Calculated properties

| crystal | symmetry | case | method | result |
|---|---|---|---|---|
| orthorhombic NiAl$_{3}$ | Pmmm | (001)-plane biaxial strain: -1.6% | r2SCAN | density of states N(E) averaged over approximately E$_{F}$ ± 0.2 eV 0.356 states/eV per atom; avg. Fermi velocity v$_{F}$ 8.248 10⁵ m/s; mean biaxial stress (tension positive) -1.782 GPa |
| tetragonal FeIr$_{2}$Al$_{4}$ | I4/mmm | cell parameters taken from FeCo$_{2}$Al$_{4}$ | PBEsol | density of states N(E) averaged over approximately E$_{F}$ ± 0.2 eV 0.241 states/eV per atom; modulus of rigidity (Hill average) 150.2 GPa; Young's modulus (Voigt–Reuss–Hill average) 386.4 GPa; second-order elastic constant C$_{11}$ 450.4 GPa; second-order elastic constant C$_{12}$ 215.2 GPa; second-order elastic constant C$_{13}$ 219.3 GPa |